DFT results

aqueous-phase [B(OH)4]−, tetrahedrally coordinated, S = 0 state; B3LYP-D4/C-PCM with no outer waters; bond length from B to hydroxide: 1.480 Å